Calculated properties

| Compound | Symmetry | Functional | Shear modulus [GPa] | Young's modulus [GPa] |
|---|---|---|---|---|
| LaGa2 | P6/mmm | r2SCAN+rVV10 | 60 | 141 |
| In2Se | P-3m1 | r2SCAN+rVV10 | 18 | 46 |
| Pt3La2Ge | Pmm2, #25 | DFT-r2SCAN | 19 | 53 |
| Ga3ZnNi4 | R3, #146 | DFT-r2SCAN | 44 | 121 |
| CdTi2C | P6_3/mmc, #194 | DFT-PBEsol | 65 | 166 |
| MgPtCd | P63/mmc | DFT-r2SCAN | 29 | 79 |
| BaTiF6 | R-3m | DFT-r2SCAN | 27 | 70 |
| Cd2SeS | P-4m2, #115 | DFT-PBEsol | 16 | 45 |
| Cu3NaSb2 | C2/m, #12 | DFT-r2SCAN | 14 | 40 |
| Li2PtGe2 | I41/amd | DFT-r2SCAN | 35 | 92 |
| Ga3CuMg3 | C2/m, #12 | DFT-r2SCAN | 29 | 75 |
| La2YAs2 | R-3m | DFT-r2SCAN | 30 | 75 |
| Zr2Ge | P-62m | DFT-r2SCAN | 73 | 183 |
| Ga3Cu5La2 | Pm, #6 | DFT-r2SCAN | 28 | 76 |
| Os3Te8 | R-3, #148 | DFT-r2SCAN | 57 | 136 |
| Pt2PdTa | Pmmn, #59 | DFT (LDA) | 108 | 288 |